{"formula": "lone W adatom on the Ag-alloyed Mo(110) surface, with Ag in 25% of top-layer sites", "xc": "r2SCAN+rVV10", "remark": "not checked against measurements; the adatom is metastable, as it's lower once it enters or rearranges the surface; the added element's arrangement is assumed", "surface migration energy by the hopping mechanism, easiest direction [eV]": 1.709, "Ea (exchange mechanism, adatom with surface atom) [eV]": 1.726}
{"formula": "one Co atom adsorbed on two Mo monolayers grown pseudomorphically on Ru(0001)", "xc": "RPBE", "remark": "not checked against measurements; functionals disagree on its spin; the added element's arrangement is assumed", "surface migration energy by the hopping mechanism, easiest direction [eV]": 0.222, "adatom migration barrier for hopping in the second most favorable direction [eV]": 0.416}
{"formula": "single Ta adatom on the W(100) surface", "xc": "r2SCAN+rVV10", "remark": "this method missed its lab check on barriers; the slab's magnetism may be an artefact", "surface migration energy by the hopping mechanism, easiest direction [eV]": 1.691, "adatom migration barrier for hopping in the second most favorable direction [eV]": 1.748, "Ea (exchange mechanism, adatom with surface atom) [eV]": 2.210}
{"formula": "single Ir adatom on the Hf(0001) surface", "xc": "RPBE", "remark": "the same calculation in r2SCAN+rVV10 missed its lab check on barriers; the slab's magnetism may be an artefact", "surface migration energy by the hopping mechanism, easiest direction [eV]": 0.387}
{"formula": "a single Os adatom on monolayer 1T-HfS2", "xc": "rev-vdW-DF2", "remark": "the same calculation in r2SCAN+rVV10 missed its lab check on barriers; assumes that the spin changes freely along the path", "surface migration energy by the hopping mechanism, easiest direction [eV]": 0.563}
{"formula": "isolated Au_ad on Pt(111) (biaxial tension, ε = 1.5%)", "xc": "GGA-PBEsol", "remark": "not checked against measurements", "surface migration energy by the hopping mechanism, easiest direction [eV]": 0.236}
{"formula": "Ag/Ti(0001) (single adatom, 1.5% biaxial compression)", "xc": "RPBE", "remark": "not checked against measurements", "surface migration energy by the hopping mechanism, easiest direction [eV]": 0.022}
{"formula": "lone Ru adatom on the Sb-alloyed Cu(111) surface, with Sb in 25% of top-layer sites", "xc": "GGA-PBEsol", "remark": "not checked against measurements; the adatom is metastable, as it's lower once it enters or rearranges the surface; the added element's arrangement is assumed", "surface migration energy by the hopping mechanism, easiest direction [eV]": 0.397}